DFT results

dicobalt phosphide (I4/mmm, No. 139); r2SCAN+rVV10; enthalpy of formation: -0.48 eV atom⁻¹; vs measured: Co2P (Pnma): formation enthalpy = -45 kcal/mol (298 K)
IrRu5 (Cmmm); MS0; D(E) averaged from about 0.2 eV below to about 0.2 eV above EF: 0.945 states/eV per atom
CaHgAs (C2/m, No. 12); OFR2; atomic volume: 25.1 Å³ per atom
RaAs2O6 (P-31m), +0.8% uniaxial strain along [1-100]; r²SCAN; atomic volume: 14.1 Å³ per atom
FeNi (Pm3̄m, No. 221); GGA-PBEsol; enthalpy of formation: 0.10 eV atom⁻¹
Kr (P63/mmc), +2% uniaxial strain along [1-100], other dimensions held; rVV10 (remark: without LO-TO splitting); maximum zone-center phonon frequency (no LO-TO splitting): 64 cm^-1
Sr₈Sn₃GeP₈ (P1, No. 1), using the Ba₈Sn₃GeP₈ cell parameters; vdW-DF; calculated band-gap energy: 0.60 eV
IrHgS₄ (P2/m, No. 10); GGA-PBEsol (remark: without LO-TO splitting); maximum zone-center phonon frequency (no LO-TO splitting): 446 cm^-1
ordered Mg₀.₈Hg₀.₂Te (R3̄m, No. 166); MACE-MPA-0 (machine-learned potential); atomic volume: 27.5 Å³ per atom
BaLi₄Sb₂ (R3̄m, No. 166), sheared by +6.75% between the [0001] and [112̄0] axes; GGA-PBEsol; median optical transition energy: 2.966 eV; energy difference ΔE with respect to the unstrained lattice: 6.219 meV per atom; shear stress component: 1.214 GPa
Co₂Pd₂Fe₃ (I4mm, No. 107); HSE; calculated band-gap energy: 0.00 eV
Hf₄TaNbSe₆Te₆ (P1, No. 1); rVV10; atomic volume: 27.7 Å³ per atom
Mn₄FeRu₃Ni₄Ga₄ (P4̄3m, No. 215), uniaxial strain ∥ [111]: +0.75%; GGA-PBEsol; magnetization M: 1.00 Bohr magnetons per atom
Mg₂Zn₂Se₃Te (P3m1, No. 156), using the Cd₂Zn₂Se₃Te cell parameters; HSE; calculated band-gap energy: 1.61 eV
BaSr₂Mg₃O₆ (C2, No. 5); r2SCAN+rVV10; electron effective mass m*: 0.42 m_0
Pd3Si4 (C2/m), -1% biaxial strain in the (001) plane; r²SCAN; atomic volume: 15.6 Å³ per atom
C6Al2Cl10N2S4 (P-1), at 0.5 GPa; r2SCAN+D3(BJ); calculated band-gap energy: 0.92 eV
Ti₄S₂Se₅Te (P3m1, No. 156); r2SCAN+D3(BJ); D(E) averaged from about 0.4 eV below to about 0.4 eV above EF: 0.343 states/eV per atom
Zn₂HfZrN₄ (P2/m, No. 10); RPA@r2SCAN (remark: doubtful: it includes the strain energy of another functional's geometry); enthalpy of formation: -1.00 eV atom⁻¹
Pt3PdGe4 (Pm); r²SCAN; K0: 153 GPa
Al₃Ag₂Cu₂ (I4mm, No. 107), using the Co₃Ag₂Cu₂ cell parameters; r²SCAN; ⟨dNN⟩: 2.550 Å; average distance from the Al site to its first coordination shell: 2.626 Å
PbBiAsO₅ (P1̄, No. 2); HSE; electron effective mass m*: 0.64 m_0
Ni₃AgSn₂Sb (Cm, No. 8), +3% (100) biaxial strain, out-of-plane dimension fixed; HISS; calculated band-gap energy: 0.00 eV
ZrPtSn2S8 (C2/m); TM; hole conductivity effective mass (directional harmonic mean): 0.960 m_0
Al₂SSeTe (Cm, No. 8); LAK (remark: doubtful: it includes the strain energy of another functional's geometry); enthalpy of formation: -0.85 eV atom⁻¹
C₆H₈N₂O₃ (C2/c, No. 15), 3 GPa; HSE06+D3(BJ); electron effective mass m*: 3.16 m_0
Ti4MnSe8 (R-3m); GGA-PBEsol; D(E) averaged from about 0.4 eV below to about 0.4 eV above EF: 0.536 states/eV per atom; spin polarisation near the Fermi level: 3.58 %; maximum site-projected spin moment: 3.939 μ_B
WMn2Al (P4/mmm); PBEsol+DMFT; largest screened d-shell local moment in the paramagnetic phase: 0.450 μ_B; instantaneous d-shell moment (maximum over sites): 1.927 μ_B; quasiparticle mass renormalization: 1.510
CrIr₃ (Cmcm, No. 63); r²SCAN (remark: doubtful: a missing or small moment may come from starting with too little spin, or none); D(E) averaged from about 0.4 eV below to about 0.4 eV above EF: 0.846 states/eV per atom
AgTlCoCl₄ (I4̄, No. 82), ↑↑↓ spin order; GGA-PBEsol; magnetization M: 0.14 Bohr magnetons per atom
LiMgPt₃Si (R3m, No. 160); r2SCAN+D3(BJ); D(E) averaged from about 0.2 eV below to about 0.2 eV above EF: 0.301 states/eV per atom
Pb2CdSnTe4 (R-3m); r²SCAN; K0: 45 GPa